DFT results

We ran GGA-PBEsol on LiCaAuAl [F-43m] and found that its mean density of states in a window of roughly ±0.2 eV centred on EF is 0.470 states/eV per atom and its mean carrier speed at the Fermi energy is 5.239 10⁵ m/s.

We ran r²SCAN on PtInSn [F-43m] (ε = +3.6% along [001], all other strain components zero) and found that its mean density of states in a window of roughly ±0.2 eV centred on EF is 0.311 states/eV per atom and its mean carrier speed at the Fermi energy is 10.64 10⁵ m/s.